{"formula": "GaIrNb2Zn2", "sg": "#63", "xc": "r2SCAN", "average volume per atom [Å³/atom]": 15.0}
{"formula": "CrO6Ra2W", "sg": "#187", "xc": "r2SCAN+U+rVV10", "formation energy [eV per atom]": -2.68}
{"formula": "La2O2(CN2)", "sg": "Fmmm", "xc": "r2SCAN+rVV10", "formation energy [eV per atom]": -2.29}
{"formula": "K2LaNpO6", "sg": "#87", "xc": "HSE06", "theoretical minimum direct band gap [eV]": 3.15}
{"formula": "BMoO4", "sg": "#141", "xc": "r2SCAN", "density ρ [g/cm^3]": 5.35, "decomposition energy (negative if stable) [meV atom⁻¹]": 81, "E_coh per atom [eV per atom]": 6.07}
{"formula": "iron(III) oxide", "sg": "#2", "xc": "r2SCAN", "formation energy [eV per atom]": -1.61, "lab value": "Fe2O3 (R-3c): formation enthalpy -824.2 kJ/mol"}
{"formula": "Hf6SiAs2", "sg": "P-62m", "xc": "r2SCAN", "formation energy [eV per atom]": -0.84}
{"formula": "cubic perovskite rubidium lead tribromide", "xc": "r2SCAN+rVV10", "Pb s-orbital contribution to the top of the valence band [%]": 30}